Formula	System	Method	Remark	Result
substrate-free ZrO2 film 6 cation layers thick, cut parallel to the (010) plane of the non-polar Pbcn crystal	Miller indices referred to a 5.0 × 5.6 × 5.2 Å cell, clean surface	r2SCAN+rVV10	this method missed its lab check; the Pbcn crystal isn't quite a minimum; the film left that phase as it relaxed, and what it became depends on the search	interlayer relaxation between cation layers 1 and 2 relative to the bulk (numbered from the surface, averaged over both faces) -5.9 %; interlayer relaxation between cation layers 2 and 3 relative to the bulk (numbered from the surface, averaged over both faces) -6.5 %; interlayer relaxation between cation layers 3 and 4 relative to the bulk (numbered from the surface, averaged over both faces) -6.8 %
a free-standing (-101) film of 8 cation layers cut from monoclinic (P21/c) HfO2	with 2 H2O taken up on each face per 35 Å² cell	r2SCAN+rVV10	not checked against measurements	interlayer relaxation between cation layers 1 and 2 relative to the bulk (numbered from the surface, averaged over both faces) -4.0 %; interlayer relaxation between cation layers 2 and 3 relative to the bulk (numbered from the surface, averaged over both faces) 1.9 %; interlayer relaxation between cation layers 3 and 4 relative to the bulk (numbered from the surface, averaged over both faces) 0.2 %; interlayer relaxation between cation layers 4 and 5 relative to the bulk (numbered from the surface, averaged over both faces) 0.0 %